Simulation summary

We ran MS-PBEl on the Ta<sub>Ti</sub> defect in ordered Hf<sub>0.5</sub>Ti<sub>0.5</sub>Se<sub>2</sub> (P2/m, No. 10) (1/4 substitution) (remark: doubtful: it includes the strain energy of another functional's geometry) and found that its substitution energy E<sub>sub</sub> is 1.4 eV.
When the Nb<sub>Ti</sub> defect in Sr<sub>3</sub>Ti<sub>2</sub>RuO<sub>9</sub> (Cmmm, No. 65) (1/4 substitution) is calculated with MS1 (remark: doubtful: it includes the strain energy of another functional's geometry), the substitution energy E<sub>sub</sub> is 0.6 eV.